Simulation summary

- Y2TeS (P63/mmc), (11-20) surface, 8.0 Å film: r²SCAN density of states within about 0.2 eV of the Fermi level 0.638 states/eV per atom
- SrIr2Ge2 (I4/mmm), (100) surface, 8.4 Å film: r²SCAN+SOC density of states within about 0.2 eV of the Fermi level 0.377 states/eV per atom
- TiMo3 (#71): LDA density of states within about 0.2 eV of the Fermi level 0.653 states/eV per atom, mean Fermi velocity 5.076 10⁵ m/s
- Mg3Gd2Ni2 (#65), (1 1 0) surface, 11.4 Å thick film: HISS density of states within about 0.2 eV of the Fermi level 0.465 states/eV per atom, spin polarisation near the Fermi level 14.05 %, largest spin moment on one atom 7.205 μB
- SrScP, (100) thin film, ~10 Å thick, indexed on the ordered crystal's axes: HSE06 density of states within about 0.2 eV of the Fermi level 0.472 states/eV per atom
- Pd2NiAu (#123): r²SCAN density of states within about 0.2 eV of the Fermi level 0.742 states/eV per atom, mean Fermi velocity 3.863 10⁵ m/s, spin polarisation near the Fermi level -66.37 %, largest spin moment on one atom 1.105 μB
- AgCu5 (#65), (0 1 0) surface, 10.9 Å thick film: HSE06 (remark: doubtful) density of states within about 0.2 eV of the Fermi level 0.195 states/eV per atom
- Y3C2 (#166), (11-20) surface, 5.4 Å thick film: r²SCAN+SOC density of states within about 0.2 eV of the Fermi level 0.312 states/eV per atom
- Ti3Ir (#225), (1 1 0) surface, 8.8 Å thick film: rev-vdW-DF2 density of states within about 0.2 eV of the Fermi level 1.519 states/eV per atom
- La2PtAs2 (P63/mmc): PBEsol density of states within about 0.2 eV of the Fermi level 0.211 states/eV per atom, shear modulus (Hill average) 41.39 GPa, Young's modulus (Hill average) 108.4 GPa, elastic constant C11 159.1 GPa, elastic constant C12 88.35 GPa, elastic constant C13 63.22 GPa
- Au3Al2 (R-3m), (10-11) surface, 10.5 Å film: OFR2 density of states within about 0.2 eV of the Fermi level 0.374 states/eV per atom
- Mn5FeCo4 (#123): r²SCAN (remark: doubtful) density of states within about 0.2 eV of the Fermi level 0.683 states/eV per atom, spin polarisation near the Fermi level 83.39 %, largest spin moment on one atom 3.252 μB
- HfZrSbAs (#164), (11-20) surface, 3.9 Å thick film: PBEsol density of states within about 0.2 eV of the Fermi level 0.599 states/eV per atom
- half-Heusler MgPdSb (F-43m): vdW-DF2 density of states within about 0.2 eV of the Fermi level 0.417 states/eV per atom, mean Fermi velocity 7.982 10⁵ m/s
- RhCoZnAl (#216), (1 1 0) surface, 6.2 Å thick film: HSE12s (remark: doubtful) density of states within about 0.2 eV of the Fermi level 0.333 states/eV per atom, spin polarisation near the Fermi level -15.25 %
- Ba2Pt2In (#15): HISS density of states within about 0.2 eV of the Fermi level 0.271 states/eV per atom